Simulation summary

Pb2HfTiO6 (P4mm) by GGA-PBE => atomic volume 13.9 Å³/atom
HgLiNa (P$\bar{6}$m2), lattice parameters set to NaAuHg values by GGA-PBEsol => D(E) averaged from about 0.2 eV below to about 0.2 eV above E$_{F}$ 0.485 states/eV per atom, ⟨v$_{F}$⟩ 7.077 10⁵ m/s
HO$_{2}$Sc (Cmc2$_{1}$), at a pressure of 4 GPa by HSE06 hybrid DFT => computed band gap E$_{g}$ 6.25 eV
NbO$_{4}$V (I$\bar{4}$m2) by GGA-PBEsol (remark: doubtful: differences from other cells or methods may come from unequal k-meshes, smearings or other settings) => spin polarization near E$_{F}$ 89.72 %
tetragonal BaTiO3 (P4mm), -2.4% uniaxial strain along [110] by GGA-PBEsol => static ε$_{r}$ 194.6 [measured: unstrained BaTiO3 (perovskite, P4mm): static permittivity 1700 (ceramic)]
Ba$_{2}$O$_{6}$SnZr (P4/mmm) by rigid-ion Morse (force field) (remark: without LO-TO splitting) => ω$_{max}$(Γ) 839 cm-1
NiAs-type CuSn (P6$_{3}$/mmc) by MS2 => D(E) averaged from about 0.2 eV below to about 0.2 eV above E$_{F}$ 0.307 states/eV per atom, ⟨v$_{F}$⟩ 11.96 10⁵ m/s
η-CFe$_{2}$, treated as non-magnetic by MS2 => D(E) averaged from about 0.2 eV below to about 0.2 eV above E$_{F}$ 1.469 states/eV per atom